Computed values

Crystal, Case, Functional, Remark, Bader charge of Cu (ground state) [e], "Bader charge of Cu (with the core hole, counting its charge) [e]", Range of the initial-state Cu 2p3/2 shifts over the like atoms (highest less lowest) [eV]
bare Cu(111) slab, "surface Cu atom (bonded to H and 9 Cu, and to Si of the adsorbate; 0.1 Å above the adsorbate-free surface's top heavy atom; one of 2 alike) beside the adsorbed product of the step SiH4 → SiH3* + H*, coverage 1.14 per nm²", r²SCAN on r²SCAN+rVV10 geometries, the product may have lower forms, 0.08, 0.59, 0.10